At the DFT (PBEsol) level, Ti3Se4 (P63/m) (remark: doubtful: it includes the strain energy of another functional's geometry) shows a formation enthalpy of -1.3 eV/atom.